Calculated properties

With DFT-HSE06, we obtain for oxygen vacancy near the a-Al<sub>2</sub>O<sub>3</sub>/a-InGaZnO<sub>4</sub> interface (1.5 Å into the amorphous InGaZnO4 from interface 1, at a site bonded to 1 Ga + 2 In) (remark: one site in one model; a metastable level; the glass itself may hold the carrier; the carrier is trapped on other atoms nearby; this method missed its lab check) a (+1/0) charge transition level above the VBM of amorphous InGaZnO<sub>4</sub> of 2.54 eV, a separation between the amorphous InGaZnO<sub>4</sub> conduction-band edge and the +1/0 trap level, E<sub>C</sub> − E<sub>t</sub> of 0.08 eV, a (+1/0) charge transition level above the VBM of amorphous Al<sub>2</sub>O<sub>3</sub> of 2.14 eV and a separation between the amorphous Al<sub>2</sub>O<sub>3</sub> conduction-band edge and the +1/0 trap level, E<sub>C</sub> − E<sub>t</sub> of 3.30 eV.

Calculations on an O vacancy with added N near the interface of amorphous SiO2 on amorphous InGaZnO4 (model 2) (1.3 Å into the amorphous InGaZnO4 from interface 2) with HISS (remark: one site in one model; includes a wider rearrangement of the stack; the same calculation in HSE06 missed its lab check) yield a (+3/+2) charge transition level above the VBM of amorphous InGaZnO<sub>4</sub> of 2.05 eV.